{"formula": "rocksalt titanium carbide", "sg": "#225", "xc": "DFT (PBEsol)", "lattice parameter a [angstrom]": 4.295, "crystal density [g cm⁻³]": 5.021, "nearest-neighbor distance averaged over all atoms [angstrom]": 2.147, "shortest C nearest-neighbour distance [angstrom]": 2.147, "longest center-to-vertex distance in the C coordination polyhedron [angstrom]": 2.147, "measured": "a = 4.328 Å (B1 (NaCl), MC_x), density 4.93 g/cm³ (cubic, 293 K)"}
{"formula": "tantalum nitride", "sg": "#194", "case": "biaxially strained by -4.5% in the (0001) plane", "xc": "r2SCAN meta-GGA", "density of states N(E) averaged over approximately E_F ± 0.2 eV [states/eV per atom]": 0.170, "average band velocity magnitude at E_F [10⁵ m/s]": 6.384, "strain energy E_s [meV/atom]": 121.4, "average in-plane stress (tensile positive) [GPa]": -43.48}
{"formula": "In6WO12", "sg": "R-3", "case": "-1.5% biaxial strain in the (0001) plane", "xc": "DFT (PBEsol)", "strain energy E_s [meV/atom]": 4.984, "average in-plane stress (tensile positive) [GPa]": -4.057}
{"formula": "PtAg2Au3", "sg": "P4mm", "xc": "PET-OMat-S (machine-learned potential)", "K_0 [GPa]": 130}
{"formula": "CaPbRu2O6 (calcium lead ruthenium oxide)", "sg": "#121", "xc": "MACE-MPA-0 (machine-learned potential)", "lowest zone-centre optic mode frequency (negative when imaginary) [cm⁻¹]": -129.3}
{"formula": "RuRhAl intermetallic", "sg": "#156", "xc": "MACE-MPA-0 (machine-learned potential)", "single-crystal elastic constant C44 [GPa]": 89.39, "Poisson's ratio (Hill)": 0.308, "polycrystalline P-wave velocity [km s⁻¹]": 6.365, "v_t (polycrystal) [km s⁻¹]": 3.353, "elastic Debye temperature θ_D [K]": 462.4}
{"formula": "W4S3Se5", "sg": "P3m1", "xc": "DFT-LDA", "electron band mass [m_0]": 0.36}
{"formula": "Ti4Si3Ge", "sg": "#69", "xc": "PET-OMat-S (machine-learned potential)", "volume per atom [Å³/atom]": 15.1}